Task: estimate the ωB97X-D3(BJ) result for the transition state of the gas-phase ligand exchange Co(acac)2 + SiH2I2 → Co(acac)I + SiH2IOC(CH3)(CHC(CH3)(O)) (quartet path, step 1 of 2; acac: acetylacetonate).
Answer: Co-O distance (bond that the reaction breaks) 1.97 Å, Co-O Mayer bond order (bond that the reaction breaks) 0.76, Si-I distance (bond that the reaction breaks) 2.45 Å, Si-I Mayer bond order (bond that the reaction breaks) 1.02, Co-I distance (bond that the reaction forms) 2.82 Å and Co-I Mayer bond order (bond that the reaction forms) 0.36